First-principles data

| Formula | System | Theory | Remark | O K-edge XANES onset at 0.25 Mb (mean of the 4 sites with 1 In and 2 Ga nearest neighbours, broadened by 1 eV, energy scale aligned to the measured ZnO peak) [eV] | Photon energy at which the O K-edge absorption cross-section rises to 0.25 Mb (mean of the 8 sites where the absorber is bonded to 1 In, 1 Ga and 1 Zn, 1 eV broadening, calibrated on the experimental ZnO peak) [eV] | O K-edge XANES onset at 0.25 Mb (mean of the 3 sites with 1 In and 2 Zn nearest neighbours, broadened by 1 eV, energy scale aligned to the measured ZnO peak) [eV] | Normalized first moment of the O K-edge absorption spectrum over 528–548 eV (1 eV broadening, calibrated to the measured ZnO peak, 32-site average) [eV] | O K-edge NEXAFS centroid position over 528–548 eV, lowest among 32 sites, after broadening by 1 eV and aligning to the peak measured for ZnO [eV] | Spectral centre of mass of the O K-edge absorption (528 to 548 eV, 1 eV smearing, calibrated using the measured peak of ZnO, maximum among 32 sites) [eV] |
|---|---|---|---|---|---|---|---|---|---|
| underdense amorphous InGaZnO₄ of density 4.75 g/cm³ | random O atom, defectless | r²SCAN with half a core hole | such values missed their lab check; a learned potential made the glass | 532.40 | 531.65 | 531.56 | 538.82 | 538.20 | 539.24 |